clean Si-Co-Si trilayer-terminated CoSi2(111), surface Co atom (bonded to 7 Si, and to Br of the adsorbate; 0.5 Å below the adsorbate-free surface's top heavy atom; one of 2 alike) beside reacted SiBr4 (split into Br2Si (on Co and Si) and 2 × Br (on Co and Si)), coverage 0.91 per nm²
functional: RPBE ΔSCF on r2SCAN+rVV10 geometries
remark: its lab check passed, but had no case like this; its calibration, in a metal, may not carry over; other products may be lower
Co 2p3/2 BE (vs. EF, one-point calibration to experiment): 778.34 eV

A-type lanthanum sesquioxide, manganese dopant on a lanthanum site (Mn_La), charge +2, spin 1, about C3v symmetry, nucleus: Mn with 4 O at 1.68 to 1.73 Å, part of the defect and with the most spin
functional: PBEsol on HSE06 geometries
remark: not checked against measurements
nuclear quadrupole coupling constant of ⁵⁵Mn: 8.99 MHz

clean Ir(111), Cl atom (bonded to P; one of 3 alike) of intact adsorbed PCl3, coverage 0.98 per nm²
functional: r2SCAN on r2SCAN+rVV10 geometries
remark: at best metastable, as a reacted form is lower
Q_Bader of Cl (ground state): -0.54 e
q_Bader(Cl) with the core hole (hole charge included): 0.03 e
increase in the adsorbate's Bader electron population with the core hole (an overestimate of the charge transfer): 0.68

Ti2CN in I4_1/amd, No. 141, O at a vacancy trap on the Ti sublattice, O next to 5 Ti, host C displaced off the lattice sites, including the vacancy's formation, O taken from H2O with release of H2, removed Ti referred to the pure element
functional: PBEsol on rescaled r2SCAN geometries
remark: not checked against measurements
solution energy without ZPE correction: 4.74 eV
ZPE-corrected solution energy (ZPE from r2SCAN): 4.52 eV

insertion channel of the gas-phase GeH2 + MoO2Cl2 reaction leading to MoO2(GeH2Cl)Cl
functional: ωB97X-D3(BJ)
molar entropy of the transition structure for elementary step 2 of 2 on the singlet PES relative to the separated reactants (298 K, 1 bar): -160.9 J/(mol K)
zero-point part of the activation enthalpy with respect to the separated reactants in step 2 of the 2-step singlet mechanism: 13.2 kJ mol⁻¹

4H-SiC(000-1) with a single hydrogen atom chemisorbed on each first-layer C atom, etch step (*Si)3CH + CF3(g) → (*Si)3C• + CHF3(g) (CF3• taking H), 0.98 nm² cell
functional: r2SCAN+rVV10
remark: on the hexagonally stacked one of this polytype's two terraces
slab HOMO energy vs. vacuum after reaction, with any gas-phase product removed: -4.19 eV
vacuum-referenced energy of the slab's lowest unoccupied state after reaction and desorption of any volatile product: -2.99 eV
shift in the out-of-plane dipole per cell relative to the pre-step surface (positive toward vacuum, after reaction and loss of any volatile product): -0.06 e Å

amorphous In-Ga-Zn oxide (In:Ga:Zn = 1:3:6), Zn atom (neighbours O at 1.93, 2.03 and 2.32 Å; H at 1.62 Å; nearest metal Zn at 2.79 Å; 1.62 Å from the defect) at interstitial H (charge -1; as H on metal; nearest metals Zn at 1.6 Å, Zn at 1.8 Å, Ga at 2.5 Å, Zn at 3.1 Å and Zn at 3.3 Å)
functional: r2SCAN meta-GGA
remark: not checked against measurements; a learned potential made the glass; usually not the lowest form at this charge; without the cell's charged background, about 0.2 eV higher per unit of positive charge; with the core hole its sign may differ
Zn 1s BE shift (initial state only) vs. mean Zn BE of the defect-free film: 0.57 eV
initial-state contribution to the Zn 1s binding energy shift, referenced to the same atom with no defect present: 0.30 eV

OH-covered monoclinic HfO2(-111) (2.3 terminal OH nm⁻², 2.3 bridging OH nm⁻²), band of the wag of H bonded to Hf and Si (mixed with the bend of SiH bonded to Hf and two O; bend of OH bonded to two Hf; the higher in wavenumber of 2 such; one mode per cell) at the reacting site after the step O-H* + SiH3(NSi2H6) → O-SiH3* + disilazane, 1.3 nm² cell
functional: r2SCAN+rVV10
remark: such values missed their lab check in r2SCAN+rVV10; the product may have lower forms
harmonic vibrational wavenumber ν̃: 919 cm⁻¹
ω_harm (D in place of H): 675 cm⁻¹

a-Ga-Zn-O (cation ratio Ga:Zn = 5:1), O atom (bonded to 3 Ga at 1.84 to 1.95 Å), defect-free, quenched sample 6
functional: LAK on r2SCAN geometries
remark: such values missed their lab check; a learned potential made the glass
oxygen-17 quadrupolar coupling C_Q: 5.21 MHz

gas-phase ligand exchange Ru(CH3)Cp(CO)2 + AlCl3 → Ru(CH3)Cl(CO)2 + AlCpCl2
functional: transition-state theory with Eckart tunneling on PBE0-D3(BJ)//ωB97X-D3(BJ)
remark: not checked against measurements; in ωB97M-V at 300 °C it's limited by the products' separation, so only an upper bound; a lower saddle may exist
log10 k at 100 °C (high-pressure limit, k in cm³ molecule⁻¹ s⁻¹): -29.0
log10 k at 200 °C (high-pressure limit, k in cm³ molecule⁻¹ s⁻¹): -24.3
log10 k at 300 °C (high-pressure limit, k in cm³ molecule⁻¹ s⁻¹): -21.3
log10 k at 400 °C (high-pressure limit, k in cm³ molecule⁻¹ s⁻¹): -19.4

polar orthorhombic (Pca21) ZrO2 with La on 6.25% of the cation sites and H on 3.12% of the anion sites, stress-free, one quasi-random Zr30La2O62H2 cell, uniform polarization reversal through the tetragonal structure
functional: HSE06 on r2SCAN+rVV10 geometries
calculated VBM–CBM gap (at the transition state): 5.47 eV

α-cristobalite SiO2(101) with 4.9 single silanols per nm², band of the antisymmetric deformation of CH3 bonded to C (2 modes per cell) at the reacting site after the step Hf-O-H* + ZnEt2 → Hf-O-ZnEt* + C2H6 (earlier: HfCl4 binds at O-H and loses Cl as HCl, then H2O replaces the grafted group's Cl with OH, releasing HCl (three times)), 1.6 nm² cell
functional: r2SCAN+rVV10
remark: not checked against measurements; the product may have lower forms
IIR per cell (E ⊥ surface): 3.3 km/mol

inward diffusion of S at the Si-terminated IrSi(011) surface, axes b < a < c, 1.3 S atoms/nm², from its most stable site on the surface to that up to 2.15 Å deep
functional: r2SCAN+rVV10 on rescaled rev-vdW-DF2 geometries
remark: not checked against measurements; a whole plane shifted sideways, so it may depend on the slab's size; a lower route may have been missed; the saddle leads to a state with a displaced host atom
energy barrier for the entire pathway, neglecting zero-point vibrational energy: 4.71 eV

Y at the coincidence interface of Mo(110) with TiN(001), one solute atom per 0.84 nm², matched at 12:10 surface cells, rotated by 26.2°, TiN strained by -1.9% and -4.1%
functional: RPBE
remark: not checked against measurements; an idealized interface, with no sites tried inside the TiN
minimum segregation energy over all sites, relative to a substitutional site in bulk Mo (negative if bound): -1.61 eV

amorphous In-Zn oxide (In:Zn = 1:5), Zn atom (with a share of the trapped electrons; neighbours O at 1.95 and 2.00 Å; nearest metal Zn at 2.37 Å; 4.43 Å from the defect) at interstitial H (charge -1; as a hydroxyl; nearest metals Zn at 2.4 Å, Zn at 2.5 Å, Zn at 2.7 Å, Zn at 2.8 Å and Zn at 2.8 Å)
functional: LAK ΔSCF on r2SCAN geometries
remark: not checked against measurements; a learned potential made the glass; it may ionize in a larger cell; metals trap two of the electrons, and in HSE06 such forms are almost never as stable as charge +1; without the cell's charged background, about 0.2 eV higher per unit of positive charge
Zn 2p XPS binding energy shift vs. the mean over Zn atoms in the defect-free film: 0.21 eV

ZnO (P63mc) with V on 6.25% of the Zn sites (2.6×10²¹ cm⁻³), periodic array of neutral dopants, at the undoped r2SCAN lattice, no spin-orbit coupling
functional: r2SCAN meta-GGA
remark: the same calculation in HSE06 missed its lab check
calculated bandgap shift of the undoped host with the same number of added electrons and a uniform compensating background: -0.057 eV
absorption-edge upshift ΔE (undoped host + jellium, same electron concentration n): 1.958 eV
optical effective mass for the same electron doping modelled by a uniform neutralising background instead of dopants: 0.583 m_e
unscreened ħω_p (undoped host, same electron count, jellium background): 2.50 eV